Simulation summary

Q: What does AM05 give for tellurium at the arsenic position in indium arsenide (Cmc2_1, No. 36) (doped with 25% tellurium and biaxially strained by +1.2% in the (11-20) plane)?
A: The calculated energy gap between occupied and unoccupied states is 0.000 eV.

Q: What does DFT-PBE give for N1 Nb1 Ta1(100) (P4/nmm, No. 129) (slab thickness = 7.9 Å)?
A: The γ_surf is 2.35 J m-2.

Task: estimate the optB86b-vdW result for Bi substituting for Te in Mo2SSe2Te (P3m1) (under +1.6% of biaxial strain in the (0001) plane, 1 in 4) (remark: doubtful: it includes the strain energy of another functional's geometry).
Answer: substitutional energy 1.27 eV

Q: What does DFT-PBE give for As1 Ca8 I4 P2 Sb1 (P-1, No. 2)?
A: The hole effective mass mh* harmonically averaged over directions is 0.623 m_e and the energy of mixing ΔE_mix (reference states: Ca4PAsI2 and Ca4PSbI2, both in space group C2/m) is 3.359 meV atom⁻¹.